Calculated properties

| Crystal | System | Theory | Remark | Result |
|---|---|---|---|---|
| CNC(CH2)NC(ads) → CH2CNC(ads) + CN(ads) on Ru(0001) | - | rev-vdW-DF2 | not checked against measurements | energy of reaction with all species adsorbed separately 0.17 eV |
| gas-phase reaction InH2Et → InH3 + C2H4 | - | CCSD(T)//PBE0-D3(BJ) | not checked against measurements | 298 K reaction enthalpy 97.9 kJ/mol |
| H2S adsorbed on Si(111), with one H on each top Si atom | coverage 0.87 per nm², intact | RPA+rSE@PBEsol//r2SCAN+rVV10 | not checked against measurements | E_ads (negative for stable adsorption) -0.12 eV |
| solid Ti(C15H27NSi)(C4H6) (C15H27NSi has SMILES Cc1c(C)c(C)[c-]([Si](C)(C)[N-]C(C)(C)C)c1C, C4H6 has SMILES C=CC=C) | molecular crystal, space group P212121, 4 formula units per primitive cell, an ordered model of a disordered crystal | r2SCAN+rVV10//rev-vdW-DF2 | the same calculation in rev-vdW-DF2 missed its lab check on differences between like compounds | static energy of sublimation ΔE_sub, phonons and molecular vibrations excluded 129.7 kJ/mol; enthalpy of sublimation at 298 K, estimated as the static sublimation energy minus 2RT 124.7 kJ/mol |
| SiHMe3 adsorbed on bare CoSi2(111), ending in a Si-Co-Si trilayer | coverage 0.91 × 10¹⁴ cm⁻², molecular state | r2SCAN+rVV10 | at best metastable, as a reacted form is lower in r2SCAN+rVV10 | net Bader charge of the adsorbate 0.01 e; ΔΦ_ads -1.19 eV |
| strontium- and silicon-codoped wurtzite GaN, with 4.17% and 4.17% of cation sites occupied, respectively | 0 GPa, Ga44Sr2Si2N48 quasirandom supercell, single configuration | r2SCAN+rVV10 | - | cell volume per cation 23.03 Å^3; c/a 1.628; average internal parameter u 0.3768 |
| beta-Ga2O3 | carbon on the oxygen site complexed with germanium on the gallium site, charge -1, on the O site with 4 Ga at 1.87 to 2.07 Å and the Ga site with 4 O at 1.84 to 1.87 Å, atom: Ge with 3 O at 1.81 to 1.83 Å and 1 C at 1.82 Å, part of the defect | PBEsol ΔSCF on r2SCAN geometries | such values missed their lab check | Ge 2p binding energy minus that of germanium substituting for gallium in charge state +1 -1.75 eV |
| clean m-ZrO2(-111) | C atom (bonded to 3 H and C) of intact adsorbed acetic acid, coverage 0.75 × 10¹⁴ cm⁻² | PBEsol ΔSCF on r2SCAN+rVV10 geometries | its lab check passed, but had no case like this; at best metastable, as a reacted form is lower | C 1s BE (vs. E_vac of the adsorbate-free surface, one-point calibration to experiment) 290.22 eV |